In experiments on YAl2 (Fd-3m), the C11 is 171 GPa. At the DFT (LDA) level, cubic Laves phase YAl2 shows a density of states within about 0.2 eV of the Fermi level of 0.591 states/eV per atom, a shear modulus (Hill average) of 67.59 GPa, a Young's modulus (Hill average) of 161.3 GPa, an elastic constant C11 of 191.2 GPa, an elastic constant C12 of 35.86 GPa and an elastic constant C44 of 61.58 GPa.

According to DFT-r2SCAN, HfZr2CN2 in P3m1 has a volume of 12.2 Å³/atom.

According to DFT-PBEsol, MgBi in P-6m2 (-2% (0001) biaxial strain) has a strain normal to the (0001) plane of 2.069 %.

According to MACE-MPA-0 (machine-learned potential), a 2D sheet of GeSe (at the lattice parameters of SnSe) has a lowest optical phonon at the zone centre (negative if imaginary) of 55.26 cm⁻¹.